Calculated properties

VRb2Cl4Br2 (No. 139), substitutional Cs impurity at the Rb site, site fraction 1/8 by PBEsol → substitution energy -0.17 eV